Calculated properties

pristine Mo(110), butylphosphonic acid adsorbed, 1.12 nm² supercell, gas pressure 10 Pa | transition-state theory on rev-vdW-DF2//r²SCAN+rVV10 (remark: this method missed its lab check on desorption) | log10 of the equilibrium site occupancy (fraction of sites) by the intact molecule at 250 °C, neglecting reactions: 0.0
non-crystalline Si3N4 with 4.3 surface NH2 and 4.3 surface NH per square nanometer, tetrakis(dimethylamido)hafnium adsorbed on a full inhibitor layer of CF3COOH (bound by CF3COOH + NH2* → C2O2F3* + NH3; 3.4 per nm²), 1.16 nm² supercell, gas pressure 10 Pa | transition-state theory on rev-vdW-DF2//r²SCAN+rVV10 (remark: not checked against measurements; one patch of a glass that a learned potential made; the slab has a lower form; with estimated vibrations) | log10 of the equilibrium site occupancy (fraction of sites) by the intact molecule at 250 °C, neglecting reactions: -10.1
clean (100) surface of TiN, tricarbonyl(trimethylenemethane)ruthenium adsorbed on a full inhibitor layer of butanal (bound by butanal → C4H7O* + ½ H2; 5.6 per nm²), less one molecule per cell,, 1.78 nm² supercell, gas pressure 10 Pa | transition-state theory on rev-vdW-DF2//r²SCAN+rVV10 (remark: not checked against measurements; with estimated vibrations) | log10 of the equilibrium site occupancy (fraction of sites) by the intact molecule at 250 °C, neglecting reactions: -11.4
pristine Ru(0001), (ethylcyclopentadienyl)(pyrrolyl)ruthenium adsorbed on a full inhibitor layer of bis(dimethylamino)dimethylsilane (bound by SiMe2(NMe2)2 → SiC6H17N2* + ½ H2; 1.9 per nm²), less one molecule per cell,, 1.57 nm² supercell, gas pressure 10 Pa | transition-state theory on r²SCAN+rVV10 (remark: not checked against measurements; with estimated vibrations) | log10 of the equilibrium site occupancy (fraction of sites) by the intact molecule at 250 °C, neglecting reactions: 0.0
pristine Cu(111), H2O adsorbed on a full inhibitor layer of benzotriazole (bound by benzotriazole → C6H4N3* + ½ H2; 4.7 per nm²), 1.48 nm² supercell, gas pressure 10 Pa | transition-state theory on r²SCAN+rVV10 (remark: this method missed its lab check on layers' densities and losses; includes a rearrangement of the surface) | log10 of the equilibrium site occupancy (fraction of sites) by the intact molecule at 250 °C, neglecting reactions: -7.9
amorphous SiO2 surface with an OH density of 4.1 nm⁻², WF6 adsorbed on a full inhibitor layer of bis(dimethylamino)dimethylsilane (bound by SiMe2(NMe2)2 + H* → SiC4H12N* + C2H7N; 2.1 per nm²), 1.45 nm² supercell, gas pressure 10 Pa | transition-state theory on HSE06-D3(BJ)//r²SCAN+rVV10 (remark: not checked against measurements; one patch of a glass that a learned potential made; the slab has a lower form; with estimated vibrations) | log10 of the equilibrium site occupancy (fraction of sites) by the intact molecule at 400 °C, neglecting reactions: -9.1
amorphous HfO2 surface with an OH density of 6.7 nm⁻², (cyclopentadienyl)tris(dimethylamido)hafnium adsorbed on a full inhibitor layer of HCOOH (bound by HCOOH + OH* → CHO2* + H2O; 6.7 per nm²), 1.19 nm² supercell, gas pressure 10 Pa | transition-state theory on HSE06-D3(BJ)//r²SCAN+rVV10 (remark: not checked against measurements; one patch of a glass that a learned potential made; with estimated vibrations) | log10 of the equilibrium site occupancy (fraction of sites) by the intact molecule at 250 °C, neglecting reactions: -5.1
pristine W(110), HfI4 adsorbed on a full inhibitor layer of butylphosphonic acid (bound by BuPO3H2 → PC4H10O3* + ½ H2; 5.4 per nm²), 1.48 nm² supercell, gas pressure 10 Pa | transition-state theory on r²SCAN+rVV10 (remark: not checked against measurements; with estimated vibrations) | log10 of the equilibrium site occupancy (fraction of sites) by the intact molecule at 250 °C, neglecting reactions: -9.0
amorphous Al2O3 surface with an OH density of 7.2 nm⁻², Mo(CO)6 adsorbed on a full inhibitor layer of butanoic acid (bound by nPrCOOH + OH* → C4H7O2* + H2O; 4.5 per nm²), less one molecule per cell,, 1.11 nm² supercell, gas pressure 10 Pa | transition-state theory on rev-vdW-DF2//r²SCAN+rVV10 (remark: not checked against measurements; one patch of a glass that a learned potential made; the reference layer relaxed to a lower form; the slab has a lower form; with estimated vibrations) | log10 of the equilibrium site occupancy (fraction of sites) by the intact molecule at 250 °C, neglecting reactions: -7.1
pristine Pt(111), MoO2Cl2 adsorbed on a full inhibitor layer of butanethiol (bound by BuSH → C4H9S* + ½ H2; 5.4 per nm²), 1.67 nm² supercell, gas pressure 10 Pa | transition-state theory on optB88-vdW//r²SCAN+rVV10 (remark: not checked against measurements; with estimated vibrations) | log10 of the equilibrium site occupancy (fraction of sites) by the intact molecule at 400 °C, neglecting reactions: -8.2
Cu2O(100) with 5.6×10¹⁴ cm⁻² bridging OH (copper native oxide model), (cyclopentadienyl)trimethoxohafnium adsorbed, 1.43 nm² supercell, gas pressure 10 Pa | transition-state theory on rev-vdW-DF2//r²SCAN+rVV10 (remark: not checked against measurements) | log10 of the equilibrium site occupancy (fraction of sites) by the intact molecule at 250 °C, neglecting reactions: -9.5
amorphous WO3 with 4.1 OH/nm² (model of the native oxide on W), tricarbonyl(trimethylenemethane)ruthenium adsorbed on a full inhibitor layer of butylphosphonic acid (bound by BuPO3H2 + OH* → PC4H10O3* + H2O; 1.4 per nm²), less one molecule per cell,, 1.46 nm² supercell, gas pressure 10 Pa | transition-state theory on optB88-vdW//r²SCAN+rVV10 (remark: not checked against measurements; one patch of a glass that a learned potential made; with estimated vibrations) | log10 of the equilibrium site occupancy (fraction of sites) by the intact molecule at 250 °C, neglecting reactions: -5.7
amorphous TiO2 surface with an OH density of 4.1 nm⁻², bis(ethylcyclopentadienyl)ruthenium adsorbed on a full inhibitor layer of acetylacetone (enol) (bound by Hacac + OH* → C5H7O2* + H2O; 2.0 per nm²), less one molecule per cell,, 1.46 nm² supercell, gas pressure 10 Pa | transition-state theory on HSE06-D3(BJ)//r²SCAN+rVV10 (remark: not checked against measurements; one patch of a glass that a learned potential made; with estimated vibrations) | log10 of the equilibrium site occupancy (fraction of sites) by the intact molecule at 250 °C, neglecting reactions: -4.0